Cu2ZnSiTe4 (I-42m): theory against experiment

Lattice constant c: calculated: DFT-LDA 11.65 Å | measured: 11.78 Å (tetragonal); 11.797 Å (tetragonal)
Lattice constant a: calculated: DFT-LDA 5.867 Å | measured: 5.98 Å (tetragonal); 5.972 Å (stannite, 300 K); 5.961 Å (tetragonal)
Band gap: calculated: HSE06+D3 1.17 eV; PBE+D3 0.27 eV; PBEsol+U 0.39 eV; rSCAN 0.51 eV; DFT-LDA 0.19 eV | measured: 1.47 eV (tetragonal)
Density: calculated: DFT-LDA 6.052 g/cm³; HSE06+D3 5.95 g/cm³ | measured: 5.77 g/cm³ (stannite, 300 K, X-ray)